| formula | symmetry | case | theory | remark | result |
|---|---|---|---|---|---|
| LiSi₃As₃ | C2/m, no. 12 | temperature: 300 | r2SCAN+rVV10 | - | κL along the highest-κ direction at 300 K (r2SCAN, BTE) 19.47 W/m-K; direction-averaged phonon thermal conductivity of the isotopically pure crystal at 300 K from the Boltzmann transport equation with r2SCAN 9.18 W/m-K; Γ_4ph/Γ_total of heat-carrying phonons at 300 K (r2SCAN, BTE) 19.4 %; phonon mean-free-path at a normalised accumulated thermal conductivity of 0.5 at 300 K (Peierls–Boltzmann equation, r²SCAN) 98.7 nm; a-axis lattice thermal conductivity at 300 K (r2SCAN, phonon BTE) 2.96 W/m-K; lattice contribution to the thermal conductivity along b at 300 K (Boltzmann transport, r2SCAN meta-GGA) 19.47 W/m-K |
| V₃(O₂)F₁₃ | P2₁/m, no. 11 | - | r2SCAN+U+rVV10 | - | B0 16 GPa |
| Al₈SiSb₆Te | F-43m, no. 216 | - | r2SCAN | - | D_calc 3.99 g/cm3; energy of cohesion 3.42 eV per atom |
| BaAu₂SnTe₄ | C222₁, no. 20 | - | r2SCAN | - | average volume per atom 35.0 Å^3/atom |
| Pd5Cd2In2 | I4/mmm | (109) surface | r2SCAN | - | specific surface energy 1.14 J m-2 |
| InSb2SeS3Cl | P2/m | - | r2SCAN+rVV10 | - | magnetization M 0.00 μ_B/atom |
| Mg₃V₂O₈ | R-3m, no. 166 | - | r2SCAN | - | B0 126 GPa |
| LiMg₆Ga₂AlTe₉ | Cm, no. 8 | gap: HSE06, wavelength: 589, thickness: 500 | HSE06 (with r2SCAN's spin-orbit coupling added) | - | calculated band-gap energy (incl. SOC) 0.92 eV; calculated Eg^dir − Eg (with SOC) 0.00 eV |
| Fe₃Be₂Si₃ | P4/mmm, no. 123 | - | PBEsol | - | magnetization M 0.00 μ_B/atom |
| LiLuMo₃O₈ | P6₃mc, no. 186 | - | r2SCAN | - | elastic shear modulus 76 GPa; tensile modulus 197 GPa |
| GaGe₂Si₂As | P3m1, no. 156 | - | r2SCAN | - | calculated band gap 0.97 eV |
| Li₂IrH₃ | Immm, no. 71 | - | PBEsol | - | elastic shear modulus 49 GPa; tensile modulus 122 GPa |
| Li4Cu2Te3 | P-3m1 | - | r2SCAN+D4 | - | D_calc 4.77 g/cm3; E_compound − E_competing phases 79 meV atom⁻¹ |
| half-Heusler FeZrTe | - | temperature: 600, bands: hse06, doping: 21 | Boltzmann transport with scattering in proportion to the density of states (r2SCAN's bands fitted to HSE06's, with spin-orbit coupling) | - | thermoelectric power for 10²¹ electrons/cm³ at 600 K assuming a relaxation time inversely proportional to the density of states -129 uV/K; S (p-type, 10²¹ cm⁻³, 600 K, 1/τ ∝ DOS) 119 uV/K |
| TiNbB4 | P6/mmm | - | PBEsol | - | ΔHf -0.97 eV per atom |
| Ir4BeSi2 | Pnma | - | PBEsol | - | average volume per atom 12.5 Å^3/atom |
| Be2AsP | P212121 | - | r2SCAN | - | B0 90 GPa |
| Cs₄Pd | P-6m2, no. 187 | - | r2SCAN+rVV10 | - | current spin polarization P (majority minus minority) 7 %; rms group velocity of electrons at the Fermi energy 3.71 10⁵ m/s; minimum plasma frequency over all directions 1.00 eV; ρλ figure of merit 54.5 10⁻¹⁶ Ω m²; best-axis resistivity scaling figure of merit ρ0 × λ 40.8 10⁻¹⁶ Ω m²; resistivity–mean free path product along the least favorable axis 166.2 10⁻¹⁶ Ω m² |
| Ti₆SnTe | Pm-3, no. 200 | - | r2SCAN+rVV10 | - | B0 117 GPa |
| Pb₃Bi₂Te₆ | C2/m, no. 12 | - | r2SCAN+rVV10 | - | magnetization M 0.00 μ_B/atom |
| orthorhombic ZnAs | - | - | r2SCAN for the defects, against the other code's G0W0 band edges | - | p-type pinning energy E_pin(p) − E_VBM(G₀W₀) -0.37 eV; E_CBM(G0W0) − EF at the n-type doping limit -0.12 eV |
| Li3B2C6 | Fmm2 | - | PBEsol | - | calculated band gap 0.00 eV |
| Hf₂O₃Se | P2₁, no. 4 | - | HSE06, on the structure from r2SCAN+rVV10, of the electrons alone, at long wavelengths | - | optical birefringence from the HSE06 hybrid functional 0.109; n (HSE06) 2.350 |
| Na₂GeS₃ | Cmc2₁, no. 36 | - | r2SCAN, without spin-orbit coupling, over all directions | - | average electron effective mass 1.35 m₀ |
| IrTeSe | Pnma, no. 62 | - | r2SCAN | - | B0 99 GPa |
| IrBe₂ | I4/mmm, no. 139 | spin-orbit: if heavy | Eliashberg theory (on r2SCAN's linear response, with PBEsol's spin-orbit correction) | - | isotropic Eliashberg Tc 0.5 K; Tc (anisotropic Eliashberg, r2SCAN, any SOC correction included) 0.6 K; electron-phonon coupling parameter λel-ph 0.40; logarithmic moment ω_log of the Eliashberg spectral function at the r2SCAN level, after any spin-orbit correction 27.2 meV; Sommerfeld coefficient γ (r2SCAN, SOC-corrected where applicable) 1.95 mJ/(mol K²); London magnetic penetration depth of the defect-free crystal (r2SCAN plus any SOC correction) 39 nm |
| SrGa2N2 | R-3m | - | HSE06 | - | calculated minimum direct energy gap 1.77 eV |
| KNaTa₂O₄ | P-3m1, no. 164 | temperature: 300 | Boltzmann equation in PET-MAD, on a structure that the potential relaxed and DFT didn't | - | MLIP-BTE fraction of phonon thermal conductivity arising from intermode tunneling at 300 K 0.37 %; fraction of the scattering of heat-carrying phonons arising from four-phonon (4ph) processes at 300 K in a Boltzmann transport calculation with a machine learning interatomic potential (MLIP) 9.1 %; Λ at κ_cum/κL = 0.5 (MLP-based phonon BTE, 300 K) 59.0 nm; MLIP lattice thermal conductivity in the a direction at 300 K from the phonon BTE 47.36 W/m-K; lattice thermal conductivity κb at 300 K from BTE calculations with an ML potential 47.36 W/m-K; lattice thermal conductivity along [001] at 300 K obtained by solving the BTE with MLIP force constants 6.33 W/m-K |
| Tl₂BiInS₄ | R-3m, no. 166 | - | r2SCAN | without LO-TO splitting | top zone-centre optical mode 266 cm-1 |
| CuBe3AlO5 | P63mc | - | r2SCAN, Reuss's bound at 300 K | - | BR (300 K, r2SCAN) 199.0 GPa |
| Ti4N3 | Pm-3m | - | r2SCAN | - | maximum magnetic moment on an individual atom 0.24 μB; magnetization 0.19 T; absolute DOS spin polarization at EF 19 %; energy gain of the FM state over the most stable alternative spin configuration 6 meV per magnetic atom |
| ScHfMn2Co4 | P4/mmm | - | r2SCAN | - | ΔHf -0.28 eV per atom |